Simulation summary

With PET-OMat-S+D3(BJ) (machine-learned potential), we obtain for Cu2ZnHfS4 (Pmn21) an enthalpy of formation of -0.8 eV per atom. With MS1, we obtain for V2Se3 (P-31c) (remark: doubtful: it includes the strain energy of another functional's geometry) an enthalpy of formation of -0.9 eV per atom. When Sr3Al2O6 (Pa-3) is measured, the formation enthalpy is -844.79 kcal/mol (298 K). Calculations on Sr3Al2O6 (I4/mmm) with MS0 (remark: doubtful: it includes the strain energy of another functional's geometry) yield an enthalpy of formation of -3.1 eV per atom. With SevenNet-0 (machine-learned potential), we obtain for InSeO3F (P-1) an enthalpy of formation of -1.4 eV per atom.